Ca3Ga3O14Si2Ta in P321, #150 | HSE06 | magnetic moment: 0.00 μB/atom
LaNiZn in P-62m | r2SCAN | density: 7.38 g/cm³ | energy above competing phases: 7 meV/atom | cohesive energy: 3.70 eV/atom | states at Fermi level: 0.70 per eV per atom
ZnGa5TiN7 in Cm, (512) surface | r2SCAN | surface energy: 1.92 J/m2
Ca2MgPb2SnTe6 (001) in C2/m, #12 | r2SCAN+rVV10 | surface energy: 0.45 J/m2
Al2C7OSi6 in Pmc21, #26 | HSE06 | calculated band gap: 3.25 eV
Mo6N2NiZn3 in P21, #4 | r2SCAN | formation energy: -0.23 eV/atom
Cu2MgHfO4 in P2/m | the study of doping limits (r2SCAN, against HSE06's band edges) | p-type doping limit above the valence-band top: 0.11 eV | n-type doping limit below the conduction-band bottom: 2.14 eV
O3TeTl2 in P21/c, #14 | r2SCAN | magnetic moment: 0.00 μB/atom